Within HSE06, N on O's site in amorphous InGaZnO4 (at an O site originally bonded to Ga at 1.85 Å, Zn at 2.05 Å, In at 2.16 Å, In at 2.55 Å, Fermi level at the conduction band minimum, against ½N2 and ½O2) (remark: a learned potential made the glass; not checked against measurements, and a related check on crystals missed; a single hole may be bound too weakly; one site in one model) is found to have a formation energy at charge 0 of 4.64 eV. Within r²SCAN+rVV10//rev-vdW-DF2, RhO(chd) adsorbed on Rh(111) (chd: 1,3-cyclohexadiene) (remark: the same calculation in rev-vdW-DF2 missed its lab check; the slab's lower magnetic state isn't used) is found to have a formation energy (reference phases: Rh(s), CH4(g), H2O(g), H2(g)) of 6.45 eV. Within RPBE//rev-vdW-DF2, cyclo[C(CH2)CCCCHCH] adsorbed on Ru(10-15) (remark: the same calculation in rev-vdW-DF2 missed its lab check) is found to have an energy of formation from CH4(g) and H2(g) of 9.04 eV. Within RPBE//rev-vdW-DF2, N adatom on Ni/Si-terminated NiSi(111) (remark: the same calculation in rev-vdW-DF2 missed its lab check) is found to have an energy of formation from NH3(g) and H2(g) of 0.52 eV. Within rev-vdW-DF2, N adatom on the Mo(110) surface with an initial NH areal density of 7.1 nm⁻² (simulation cell of 1.12 nm² in the surface plane) (remark: this method missed its lab check on clean surfaces; the layer has a lower arrangement that the search missed; the search may have missed a lower arrangement of the layer) is found to have an energy of formation from NH3(g) and H2(g) of -0.81 eV and a change in E_ads with respect to the pristine surface (positive = less strongly bound) of 0.14 eV. the cyclo-CCHCHCHCHCH adsorption structure on Ir(111) was studied in RPBE//rev-vdW-DF2 (remark: the same calculation in rev-vdW-DF2 missed its lab check), where its energy of formation from CH4(g) and H2(g) equals 7.48 eV. F interstitial in 3:1:1 (In:Ga:Zn) amorphous In-Ga-Zn oxide (site occupied as fluoride at defect charge -1, In cations 2.23, 2.35 and 2.53 Å from F, electron chemical potential at the CBM, ½F2 reference state) was studied in HSE06 (relaxed in HSE06) (remark: a learned potential made the glass; not checked against measurements; one site in one model), where its formation energy at charge -1 equals -2.99 eV. oxygen interstitial (O_i) in amorphous In-Ga oxide with In:Ga = 1:1 (at a site where it rests at charge 0 as a peroxide ion, with O bonded to In at 2.19 Å, In at 2.24 Å, Ga at 2.33 Å, and O bonded to Ga at 1.87 Å, In at 2.36 Å, Fermi level at the conduction band minimum, against ½O2) was studied in HISS (remark: a learned potential made the glass; not checked against measurements, and a related check on crystals missed; a single hole may be bound too weakly; one site in one model), where its formation energy at charge -1 equals -0.04 eV. TaCl adspecies on the Si termination of TaSi2(10-12) was studied in rev-vdW-DF2 (remark: this method missed its lab check), where its E_form (ref. Ta(s), HCl(g), H2(g)) equals -1.68 eV. Within r2SCAN, Cl interstitial in 2:1:2 (In:Ga:Zn) amorphous In-Ga-Zn oxide (at a site where it is a chloride anion at net charge -1, Cl bound to neighboring Zn at 2.57 Å and In at 2.58 Å, electron chemical potential at the CBM, μ_Cl = ½μ(Cl2)) (remark: a learned potential made the glass; not checked against measurements; one site in one model) is found to have a formation energy at charge -1 of -1.42 eV. CH2C on Hf/N-terminated HfN(100) was studied in RPBE//rev-vdW-DF2 (remark: the same calculation in rev-vdW-DF2 missed its lab check; the program warned about an electronic state), where its energy of formation from CH4(g) and H2(g) equals 3.60 eV. Within HSE06, one H sitting in an O vacancy of amorphous Ga-Zn oxide having Ga:Zn = 1:2 (average for 7 sites, each surrounded by 1 Ga and 3 Zn, Fermi energy at the conduction band edge, chemical potentials set by ½O2 and ½H2) (remark: a learned potential made the glass; not checked against measurements) is found to have a formation energy at charge +1 of 3.48 eV. Within optB88-vdW//rev-vdW-DF2, CH2OH adspecies on the Al termination of Al3Ta(110) (remark: the same calculation in rev-vdW-DF2 missed its lab check) is found to have a formation energy w.r.t. CH4(g) + H2O(g) + H2(g) of 0.67 eV. Within r²SCAN+rVV10//rev-vdW-DF2, SiFI2 adspecies on the Si termination of Mo3Si(110) (remark: the same calculation in rev-vdW-DF2 missed its lab check) is found to have a formation energy relative to HF(g), SiH4(g), HI(g) and H2(g) of -4.66 eV. ring-C6 adsorbed on Si-terminated MnP-type RhSi(011) (axes b < a < c) (ring-C6: a ring of bare carbon atoms) was studied in rev-vdW-DF2 (remark: this method missed its lab check), where its energy of formation from CH4(g) and H2(g) equals 12.68 eV.